Task: estimate the DFT (r2SCAN) result for the iron nickel boride FeNi2B (space group Pnma).
Answer: volume 9.5 Å³/atom

Task: estimate the DFT (r2SCAN) result for the rubidium silver arsenide Rb2AgAs (space group Cmcm).
Answer: volume 33.1 Å³/atom

Q: What does optB86b-vdW give for InAsTe3 (space group R3m)?
A: The volume is 29.4 Å³/atom.

Task: estimate the DFT (r2SCAN) result for intermetallic Lu2FeAl3 (space group R-3m).
Answer: volume 18.3 Å³/atom